Simulation summary

| crystal | symmetry | functional | result |
|---|---|---|---|
| tetragonal EuCaH₂Cl₂ | P4mm | r2SCAN meta-GGA | formation enthalpy -1.8 eV per atom |
| orthorhombic In₂YIO₈ | Cmmm | r2SCAN meta-GGA | calculated SOC-corrected minimum direct gap 0.90 eV |
| orthorhombic BiAgSBr₂ | Cmcm | r2SCAN+rVV10 | formation energy relative to the convex hull 0.0 meV atom⁻¹; crystal binding energy relative to isolated atoms 2.92 eV per atom; volumetric mass density 6.54 g/cc; formation energy per atom including spin-orbit coupling -0.506 eV per atom |
| triclinic C₁₀H₆BrNO₂ | P1̄ | r2SCAN+rVV10 | electron mass 15° off the [101̄] direction 1.7 mₑ; effective electron mass at 21° to the b* axis 5.3 mₑ; electron mass 21° off the [11̄1] direction 31 mₑ |
| triclinic C₁₃H₁₁Br₂NO | P1̄ | r2SCAN+rVV10 shifted to the HSE06 gap | calculated offset of the absorption onset above the band gap 0.13 eV; direct absorption onset at α = 10 μm⁻¹ 2.79 eV; linear absorption coefficient (direct transitions, 589 nm) 0.00 per μm; limiting efficiency of a 0.5-micrometre-thick solar cell based on the direct absorption spectrum 9.4 % |
| monoclinic Sn₉TiO₂₀ | C2/m | HSE06 hybrid DFT | calculated Eg 3.3 eV |
| hexagonal Ga₂FeTa₃Hf₃ | P6̄2m | r2SCAN meta-GGA | electric field gradient (EFG) Vzz at hafnium nuclei 18.5 ×10²¹ V/m²; hafnium electric field gradient (EFG) asymmetry parameter 0.62; unsigned quadrupole coupling constant (QCC) of Hf 1511 MHz; max. NQR freq. (Hf) 311 MHz; electric field gradient (EFG) Vzz at tantalum nuclei -10.0 ×10²¹ V/m²; tantalum electric field gradient (EFG) asymmetry parameter 0.77 |
| Pd2InS3 | P-3m1 | r2SCAN meta-GGA | Pd 4d PDOS per atom integrated over occupied states 8.8; occupied Pd 4d band center relative to the Fermi level -4.02 eV; In 5s PDOS per atom integrated over occupied states 1.4; occupied In 5s band center relative to the Fermi level -4.91 eV; In 5p PDOS per atom integrated over occupied states 1.4; S 3p PDOS per atom integrated over occupied states 4.5 |
| Ca4Al6O12(SO4) | I-4 | r2SCAN meta-GGA | average Bader volume per Ca atom 13.5 Å^3; average Bader volume per Al atom 3.5 Å^3; average Bader volume per S atom 3.6 Å^3; average Bader volume per O atom 19.7 Å^3 |
| CsCl-type EuS | - | r2SCAN meta-GGA | average Bader volume per Eu atom 19.4 Å^3; average Bader volume per S atom 26.6 Å^3 |
| orthorhombic Zn₆ScY₅ | Cmmm | r2SCAN meta-GGA | N(EF) 0.88 per eV per atom |
| BaCu3Rh4O12 | Im-3 | r2SCAN+U | formation enthalpy -1.2 eV per atom |